Calculated properties

G0W0@ωB97X-D3(BJ)//ωB97X-D3(BJ) gives gaseous TaF4(OiPr) (name: tetrafluoro(isopropoxo)tantalum) (remark: not checked against measurements) a binding energy of occupied level 1 (counted from the highest, with levels of like energy grouped) of 12.3 eV, a binding energy of occupied level 2 (counted from the highest, with levels of like energy grouped) of 12.4 eV, a binding energy of occupied level 3 (counted from the highest, with levels of like energy grouped) of 13.9 eV, a binding energy of occupied level 4 (counted from the highest, with levels of like energy grouped) of 14.0 eV, a binding energy of occupied level 5 (counted from the highest, with levels of like energy grouped) of 14.2 eV and a binding energy of occupied level 6 (counted from the highest, with levels of like energy grouped) of 14.6 eV. r2SCAN meta-GGA predicts that silicon (Si) in P6_3/mmc (hexagonal-diamond structure, in tension along [2-1-10], other stresses relaxed) has a stiffness of the softest long-wavelength acoustic wave (at 20% tensile strain) of 17.5 GPa. DD-r²SCAN gives the Si_Al-Si_Al associate in B3 aluminum arsenide (lowest-energy structure taken separately for each charge) (remark: the pair may not be bound; not checked against measurements) a transition level above valence band (+2/0) of 1.81 eV, a pressure coefficient of the transition level's height above the valence band (+2/0) of 7 meV/GPa and a pressure coefficient of the transition level's depth below the conduction band (+2/0) of -25 meV/GPa. ωB97M-V/SMD//B3LYP-D4 with no outer waters predicts that the conversion of [WO4]²⁻ and C2H5NO2 to [WO3(C2H3NO2)]²⁻ and H2O in the aqueous phase (ligand, in any protonation state: acetohydroxamate) (remark: not checked against measurements, and ωB97M-V/SMD's mean absolute error on binding constants is 9.3 log units) has a log10 of the equilibrium constant at 25 °C of 1.9 and a standard Gibbs energy of reaction at 25 °C of -11.0 kJ/mol. rev-vdW-DF2 predicts that the elementary step CH2CHCC* → CHCHCC* + H* at the Al/Ru-terminated (110) surface of RuAl has a C-H distance in the transition state (breaking bond) of 1.55 Å, a magnitude of the transition state's imaginary frequency (rigid slab) of 775 cm-1, a net Bader charge on the adsorbate in the transition state of -1.56 e and a zero-point correction to the forward barrier of -0.12 eV. optB88-vdW//rev-vdW-DF2 predicts that HCOOH(ads) → COOH(ads) + H(ads) on Ru(0001) with 1.3 nm⁻² of preadsorbed 2,3-dimethylbutadiene (1.59 nm² cell, dmbd: 2,3-dimethylbutadiene) (remark: the same calculation in rev-vdW-DF2 missed its lab check on clean surfaces' barriers; the clean surface's cell may differ in width) has an energy of the transition state less that on the clean surface, both relative to the gas of 0.03 eV. DD-r²SCAN gives the C_O defect in baddeleyite (zirconium dioxide) (3-coordinate O site, mean O–Zr bond length 2.09 Å, spin-only moments 1 μB (charge +5) and 0 μB (charge +4), charge +4 in a higher-lying local minimum) (remark: it has rearranged away from the named sites; one charge is never the lowest (negative U); the host also self-traps holes; such values missed their lab check) an emission width at 0 K (hole capture at charge +4) of 0.66 eV. rev-vdW-DF2 gives an ordered monolayer of the carboxylic acid C9H18O2 (R-COOH → RCOO* + ½ H2, R = octyl) on pristine Cu(110) (surface density 4.46 molecules per nm², 2 in each cell) a number of gauche bonds in the tails of 0 per cell, a mean number of bonds to the surface of 2 per molecule and a mean bond length from the molecule's O to the surface's Cu of 1.94 Å.